First-principles data

crystal  space group  case  theory  remark  result
baddeleyite-type HfO2  -  tungsten replacing hafnium adjacent to yttrium replacing hafnium, charge 0, spin 1/2, about C1 symmetry, nucleus: W with 7 O at 1.92 to 2.22 Å, part of the defect and with the most spin  PBEsol on HSE06 geometries  -  Voronoi spin population of the atom 0.684 electrons
the gas-phase protolysis TaH3Cp2 + HI → TaH3CpI + CpH  -  -  ωB97X-D3(BJ)  -  newly formed Ta–I bond distance in product 1 2.63 angstrom; Mayer bond order between the newly bonded Ta and I atoms in the first product 1.11; Hirshfeld partial charge on the Ta atom of the first product 0.32 e; length of the newly formed H–C bond in the second product 1.11 angstrom; Mayer bond order (MBO) of the newly formed H–C bond in the second product 0.92
amorphous multicomponent oxide with In, Ga and Zn cations in a mole ratio of 1:4:1  -  O atom (bonded to 1 In, 2 Ga and 1 Zn; 3.30 Å from the defect) at an O vacancy with one H 3.1 Å away (charge -1; as H on metal; the missing O was bonded to 3 Ga; the metals nearest to the vacant site are Ga at 1.6 Å, Ga at 2.3 Å, Ga at 2.6 Å, Ga at 3.0 Å and Zn at 3.2 Å)  LAK on r2SCAN geometries  such values missed their lab check; a learned potential made the glass; it may ionize in a larger cell; metals trap two of the electrons, and in HSE06 such forms are almost never as stable as charge +1; includes a lasting rearrangement of the glass  C_Q(¹⁷O) 1.31 MHz
gaseous GeCl2(NH3)  -  name: amminedichlorogermanium  binary-encounter-Bethe (BEB) theory on Hartree-Fock orbitals with an ωB97M-V threshold  this method missed its lab check  maximum total electron ionization cross section σ_max 13.0 Å²
4H-SiC  P63mc  Sc on Si's site next to vanadium (V, which isn't a vacancy) on Si's site, in its lowest form at each charge  DD-r2SCAN  not checked against measurements  relaxation volume in charge state 0 11.5 Å3; strain derivative of the formation energy in charge state 0 under tensile biaxial strain in the (001) plane -380 meV/%; strain sensitivity of the defect formation energy under [100] uniaxial tensile stress, signed minimum over orientations (q = 0) -157 meV/%; dE_f/dε for uniaxial stress ∥ [100] (ε > 0 in tension, q = 0, max. over orientations) -142 meV/%
monoclinic O2Zr  -  chlorine replacing oxygen adjacent to silicon replacing zirconium, charge 0, spin 1/2, on the O site with 3 Zr at a mean 2.09 Å, about C1 symmetry, nucleus: Zr with 6 O at 2.11 to 2.30 Å and 1 Cl at 2.54 Å, with the most spin  HSE06  hardly checked against measurements for such a metal; this charge is never the stable one; much of the isotropic part may be the PAW potential's error; the isotropic part is numerically unsure by about 3 MHz; the orbital term is left out, and may be large; the isotropic part lacks core polarization  smallest-magnitude principal value of the ⁹¹Zr hyperfine tensor 29.8 MHz; ⁹¹Zr principal hyperfine coupling constant of intermediate magnitude 55.7 MHz; A(⁹¹Zr) principal value (largest in magnitude) 69.8 MHz
CaMgSi2O6 with an amorphous structure  -  reaction Ca-O + H2 → Ca-H + H-O of one molecule with one Ca-O bond, at one 2.31 Å bond chosen for a low-lying TS, where the attacked Ca has 6 O neighbors and the leaving O has 1 Si and 2 Ca, at 108° and 132° to the bond  PBE0-D3(BJ) on r2SCAN+rVV10 geometries  a learned potential made the glass  calculated HOMO–LUMO gap at Γ of the initial molecule-free cell 6.39 eV; calculated cell bandgap at the Γ point with the molecule adjacent, prior to reaction 6.47 eV
2H-WSe2:Br (P63/mmc, [Br] = 6.7×10²⁰ cm⁻³, 2.08% of Se sites)  -  layered bulk crystal, periodic neutral dopants, pristine r2SCAN+rVV10 cell, no SOC  TASK on r2SCAN+rVV10 geometries  not checked against measurements  magnetic moment per impurity atom 0.33 μ_B; on-site magnetic moment of bromine 0.01 μ_B; contribution of Br's neighbours to the magnetic moment 0.26 μ_B
aqueous conversion of [Ce(C2H3O2)2(OH)(H2O)3] (distorted dodecahedral, doublet, ligand bound by 4 carboxyl O) to [Ce(C2H3O2)2(OH)(H2O)2] (pentagonal bipyramidal, doublet, ligand bound by 4 carboxyl O)  -  balanced by liquid water; ligand, in any protonation state: acetate  PBE0-D3(BJ)/SMD//B3LYP-D4 with no outer waters  not checked against measurements  standard free energy change ΔG° at 25 °C 0.3 kJ mol⁻¹
GaN(0001) surface precovered with 3/4 ML NH2 and 1/4 ML NH3 atop Ga, with 3.8 HCl per nm² then adsorbed  -  removal of one surface atom as GaCl3(g), cell area 1.05 nm²  rev-vdW-DF2//r2SCAN+rVV10  not checked against measurements; a rebuilt layer, which a real surface needn't reach; an upper bound; the polar slab has an unscreened field  lowest-energy removal cost among the sites examined, any ligands taken off the surface 3.51 eV
bixbyite In2O3  -  interstitial hydrogen adjacent to an oxygen self-interstitial, spin magnetic moments of 0 and 1 μB in charge states +1 and 0, respectively, metastable in charge state +1  HISS  one charge is never the lowest (negative U)  configuration coordinate displacement ΔQ for the +1/0 transition 7.02 amu^½ Å; largest atomic displacement between the +1 and 0 charge states 1.23 angstrom
As2Se3 with an amorphous structure  -  reaction Se-Se + HCl → Se-Cl + H-Se of one molecule with one Se-Se bond, at one 2.35 Å bond picked for a low transition state and for a low product, with the attacked Se bonded to 1 Se and 1 As, and the leaving Se to 1 Se and 1 As at an angle of 92° to the bond  r2SCAN on r2SCAN+rVV10 geometries  not checked against measurements; a learned potential made the glass  pre-reactive complex energy relative to the separated reactants (free molecule and empty glass) 0.39 eV
ZrB2  P6/mmm  V migration by the vacancy mechanism, on Zr's site, paired with a vacancy of Zr, rich limits set by the pure elements or spontaneous vacancies, ignoring other compounds  RPBE on r2SCAN geometries  the same calculation in r2SCAN missed its lab check; may not be converged with the cell's size; diffusion in real samples may be far faster  Q with thermal equilibrium vacancies (Zr-rich limit) 10.09 eV; Q with thermal equilibrium vacancies (B-rich limit) 7.10 eV
HfO4Si  I41/amd, no. 141  silicon-on-hafnium antisite defect adjacent to a vacant oxygen site, charge +1, spin 1/2, about Cs symmetry, nucleus: Hf with 8 O at 2.10 to 2.28 Å, 3.65 Å from the atom with the most spin  PBEsol on HSE06 geometries  this charge is never the stable one; the isotropic part lacks core polarization  isotropic hyperfine coupling constant of ¹⁷⁷Hf 33.0 MHz; ¹⁷⁷Hf anisotropic hyperfine parameter b (A∥ = a + 2b) 2.49 MHz
a-Ga-Zn-O (cation ratio Ga:Zn = 5:1)  -  Ga atom (with a share of the trapped electrons; neighbours O at 1.86, 1.94 and 1.94 Å; nearest metal Ga at 2.54 Å; 4.01 Å from the defect) at interstitial H (charge -1; as a hydroxyl; nearest metals Ga at 2.3 Å, Ga at 2.3 Å, Zn at 3.0 Å, Ga at 3.0 Å and Ga at 3.1 Å)  r²SCAN  not checked against measurements; a learned potential made the glass; the structure isn't a minimum in HSE06; metals trap two of the electrons; without the cell's charged background, about 0.2 eV higher per unit of positive charge; with the core hole its sign may differ  initial-state Ga 1s core-level binding energy shift relative to the Ga average in the defect-free film 0.12 eV; change in the atom's initial-state Ga 1s binding energy on introducing the defect 0.31 eV
association complex formed by ScBr3 and In(CH3)3 in the gas phase before they exchange ligands to yield Sc(CH3)Br2 and In(CH3)2Br  -  singlet spin state  PW6B95-D3(BJ)//ωB97X-D3(BJ)  not checked against measurements  ΔH_298 with respect to the isolated reactants -88.2 kJ mol⁻¹
a-In-Ga-O (cation ratio In:Ga = 1:1)  -  O atom (bonded to 1 In and 2 Ga; 3.53 Å from the defect) at interstitial H (charge -1; as a hydroxyl; nearest metals Ga at 2.3 Å, Ga at 2.5 Å, In at 2.5 Å, In at 3.2 Å and In at 3.2 Å)  r²SCAN  such values missed their lab check; a learned potential made the glass; metals trap two of the electrons, and in HSE06 such forms are almost never as stable as charge +1; includes a lasting rearrangement of the glass; the sign means little, as η is near 1  C_Q(¹⁷O) 5.82 MHz; η_Q 0.96
H diffusion along the Σ5(210)[001] symmetric tilt GB in bcc Mo  -  -  PBEsol  the same calculation in r2SCAN missed its lab check  substitutional hydrogen energy relative to the most stable hydrogen state there 0.58 eV; energy of interstitial H above the most favourable H configuration there 0.00 eV
second transition state in the aqueous cleavage of the Ge-Ge bond of Ge(OGeH3)(GeH3)2-GeH3 (a cluster model of germanium under its native oxide) by F⁻  -  3 further explicit waters, etchant at 1 mol/L, direct path with no adduct; at this point: Ge-O forms and H transfer  ωB97M-V/SMD//B3LYP-D4  -  IAO net charge q(Ge) of the central atom 0.91 e; intrinsic atomic orbital (IAO) charge of the departing germanium -0.09 e; Wiberg bond index (WBI) for the incipient Ge–O bond 0.41
gas-phase dissociation AsMe2(SiMe3) → AsMe(SiMe3) + CH3  -  -  CCSD(T)//ωB97X-D3(BJ)  not checked against measurements  bond dissociation energy D_0 2.67 eV
gaseous FNO2  -  name: nitryl fluoride  binary-encounter-Bethe (BEB) theory on G0W0 levels//ωB97X-D3(BJ)  this method missed its lab check  maximum total electron ionization cross section σ_max 5.47 Å²
AlCTa2  P63/mmc, no. 194  Os_i diffusion  PBEsol on r2SCAN geometries  not checked against measurements  in-plane migration barrier, (001) plane 0.63 eV; upper limit on the migration energy for diffusion in all three dimensions 6.95 eV; dissolution energy of Os at the rate-limiting saddle point (reference: bulk osmium) 2.46 eV
Sc/V co-doped tetragonal Hf0.5Zr0.5O2 (P42/nmc) with 9.38% Sc and 9.38% V on the cation sites  -  zero stress, one Hf13Zr13Sc3V3O64 special quasirandom structure (SQS)  HSE06  not checked against measurements; the tetragonal cell is distorted, and is tetragonal only on average  calculated electronic band gap (counting any defect levels) 3.89 eV
interstitial O in amorphous In-Zn oxide (In:Zn = 2:1)  -  Fermi level at the conduction band minimum, against ½O2  HSE06 (relaxed in HSE06)  a learned potential made the glass; not checked against measurements, and a related check on crystals missed  site-to-site standard deviation of the formation energy in charge state -2 0.29 eV